r2SCAN meta-GGA predicts that LaInF4 (space group C2/c) has a lowest ω_opt(Γ) (< 0 if imaginary) of -30.13 cm⁻¹.
PBEsol+DMFT gives Mo3Co (space group Pm-3n) a largest local d moment surviving at long times in the paramagnet of 0.524 Bohr magnetons, a largest equal-time local magnetic moment of any d shell of 1.768 Bohr magnetons and an effective mass enhancement of 1.440.